Calculations on Al on Zr's site in Ba2ZrS4 (space group I4/mmm) (in the growth that favours it most) with r²SCAN+rVV10 with HSE06 band edges (remark: The perfect crystal gains by a distortion that a defect or a carrier set off in another calculation, so it is probably unstable at 0 K, and these numbers are for the undistorted form) yield a defect formation enthalpy with the Fermi energy at midgap of 1.18 eV.
With r²SCAN+rVV10 with HSE06 band edges, we obtain for Fe on Y's site in Y3Au3Bi4 (space group I-43d) (in the growth that favours it most) a defect formation enthalpy with the Fermi energy at midgap of 2.43 eV.
With r²SCAN+rVV10 with HSE06 band edges, we obtain for a N-on-Se substitution (N_Se) in In2ZnTeSe3 (space group No. 1) (Wyckoff 1a (0.39, 0.92, 0.26), at the chemical potential limit that most favors the defect) (remark: further charges may be stable) a defect formation enthalpy with the Fermi energy at midgap of 2.78 eV.
Calculations on a missing Si atom (v_Si) in CuY3SiS7 (space group No. 173) (defect formation energy minimized over growth conditions) with r²SCAN with HSE06 band edges (remark: further charges may be stable) yield a defect formation enthalpy with the Fermi energy at midgap of 2.24 eV.